## TiIrO4 [Cmmm], (100) surface, 9.6 Å film
MACE-MPA-0 (machine-learned potential) results
surface energy γ: 1.06 J m-2

## (112̄0)-oriented rhombohedral Hg₃Zn₂SeTe₄ surface [#160], 8.8 Å slab
r2SCAN+D4 results
remark: doubtful: it includes the strain energy of another functional's geometry
surface energy γ: 0.20 J m-2

## (112̄0)-oriented trigonal BaZrS₃ surface [#156], 8.9 Å slab
GGA-PBEsol results
surface energy γ: 0.22 J m-2

## (010)-oriented orthorhombic RhIrO₄ surface [#65], 12.7 Å slab
GGA-PBE results
remark: doubtful: it includes the strain energy of another functional's geometry
surface energy γ: 1.09 J m-2

## (100)-oriented orthorhombic CoNiGe₂ surface [#31], 3.4 Å slab
GGA-PBE results
surface energy γ: 1.27 J m-2

## (100)-oriented B11 TiAg surface [#129], 7.2 Å slab
GGA-PBEsol results
surface energy γ: 1.84 J m-2

## (010)-oriented orthorhombic PtPdGeSi surface [#26], 12.2 Å slab
GGA-PBEsol results
surface energy γ: 1.75 J m-2

## (010)-oriented orthorhombic RuTiO₄ surface [#65], 10.0 Å slab
CHGNet 0.3.0 (machine-learned potential) results
surface energy γ: 0.46 J m-2

## (112̄0)-oriented rhombohedral Si₂CGe surface [#160], 5.1 Å slab
GGA-PBEsol results
remark: doubtful: it includes the strain energy of another functional's geometry
surface energy γ: 0.83 J m-2

## Mg4ZnO5 [C2/m], (100) surface, 17.2 Å film
GGA-PBEsol results
surface energy γ: 3.13 J m-2

## (110)-oriented tetragonal MoGeSi surface [#107], 6.9 Å slab
rev-vdW-DF2 results
remark: doubtful: it includes the strain energy of another functional's geometry
surface energy γ: 2.13 J m-2

## Pt3In2 [P63/mmc], (0001) surface, 6.9 Å film
r²SCAN results
remark: doubtful: it includes the strain energy of another functional's geometry
surface energy γ: 0.99 J m-2

## (001)-oriented monoclinic NbW₂Si₆ surface [#12], 4.5 Å slab
GGA-PBE results
surface energy γ: 2.11 J m-2

## (010)-oriented orthorhombic MgTa₂O₆ surface [#31], 11.0 Å slab
GGA-PBEsol results
surface energy γ: 1.18 J m-2

## (010)-oriented orthorhombic Ti₃MoN₂ surface [#44], 6.2 Å slab
r²SCAN results
surface energy γ: 1.99 J m-2

## HfTaO4 [R-3m], (11-20) surface, 5.3 Å film
SevenNet-l3i5 (machine-learned potential) results
surface energy γ: 1.25 J m-2

## (100)-oriented rutile TiO₂ surface [#136], 9.3 Å slab
Buckingham (force field) results
surface energy γ: 2.10 J m-2
observed: TiO2 (rutile, P42/mnm): mean surface energy 2.2 J/m² (surface enthalpy)

## (101̄0)-oriented hexagonal FePd surface [#194], 4.6 Å slab
GGA-PBEsol results
surface energy γ: 1.75 J m-2

## (0001)-oriented alpha-quartz SiO₂ surface [#154], 10.9 Å slab
GGA-PBEsol results
surface energy γ: 2.40 J m-2
observed: SiO2 (quartz, P3121): mean surface energy 0.78 J/m² (powder)

## Li2ClF [P4/mmm], (110) surface, 7.1 Å film
LDA results
surface energy γ: 0.00 J m-2

## (112̄0)-oriented trigonal Al₂NP surface [#156], 5.2 Å slab
PW91 results
remark: doubtful: it includes the strain energy of another functional's geometry
surface energy γ: 0.77 J m-2

## (100)-oriented beta-Sn surface [#141], 11.6 Å slab
PBE+SOC results
remark: doubtful: it includes the strain energy of another functional's geometry
surface energy γ: 0.38 J m-2
observed: Sn (I41/amd): mean surface energy 0.673 J/m² (at melting point, in vacuum, zero creep)

## NiTeSe [P3m1], (11-20) surface, 3.7 Å film
GGA-PBEsol results
surface energy γ: 0.55 J m-2

## (010)-oriented MoPt2-type VPt₂ surface [#71], 5.7 Å slab
SevenNet-l3i5 (machine-learned potential) results
surface energy γ: 2.01 J m-2